* Ag3CuAl2, thin film exposing the (110) face, film thickness ~9 Å, plane indexed on the ordered lattice, Au replacing the outermost Ag atoms: r²SCAN electron work function 4.50 eV
* YbRu2Ge2(100) (I4/mmm), slab thickness = 10.5 Å: HSEsol electron work function 4.41 eV
* In4GaTe4Se(100) (Imm2), slab thickness = 6.4 Å: HSE electron work function 4.55 eV
* TaIrNiZn(100) (I-4m2), slab thickness = 5.8 Å: GGA-PBEsol electron work function 4.71 eV
* HfFeIrGa (F-43m), (110) surface, 8.7 Å film: GGA-PBEsol electron work function 4.45 eV
* NiAlGe(110) (F-43m), slab thickness = 9.9 Å: HSE electron work function 4.70 eV
* IrCu(001) (P4/nmm), slab thickness = 14.0 Å: r²SCAN+SOC electron work function 5.67 eV
* Au2AgCuIn(11-20) (R3m), slab thickness = 8.9 Å: r²SCAN electron work function 4.36 eV